| Formula | Space group | Case | Method | Remark | Quadrupole coupling eQVzz/h of ¹⁷O [MHz] | Net spin on the atom (in its Voronoi cell) [electrons] |
|---|---|---|---|---|---|---|
| alpha-alumina | - | Sc dopant on an Al site, charge -1, spin 1/2, about C1 symmetry, nucleus: O with 3 Al at 1.81 to 1.95 Å and 1 Sc at 2.19 Å, 2.19 Å from the atom with the most spin, the 2nd highest in isotropic coupling's size of 3 such | r2SCAN on HSE06 geometries | - | 2.77 | 0.018 |
| alpha-quartz silica | - | Bi dopant on a Si site, charge 0, spin 1/2, about C1 symmetry, nucleus: O with 2 Si at 1.59 to 1.60 Å, 2.54 Å from the atom with the most spin | r2SCAN on HSE06 geometries | - | -4.89 | 0.016 |
| HfZrO4 | Pc | Al on Zr's site next to F on O's site, polar orthorhombic phase, Hf and Zr in alternate (001) planes, charge +1, spin 1/2, on the O site with 2 Hf and 1 Zr at a mean 2.11 Å, about C1 symmetry, nucleus: O with 1 Al at 1.89 Å, 1 Hf at 2.30 Å and 1 Zr at 2.60 Å, with the most spin | r2SCAN on HSE06 geometries | a lower, rearranged state exists | -10.1 | 0.657 |
| magnesium oxide | - | vacancy–Ti complex (Va_O–Ti_Mg), charge +1, spin 1/2, about C2v symmetry, nucleus: O with 1 Ti at 2.01 Å and 5 Mg at 2.14 to 2.22 Å, 2.01 Å from the atom with the most spin, mean of 2 alike | r2SCAN on HSE06 geometries | - | -0.44 | -0.008 |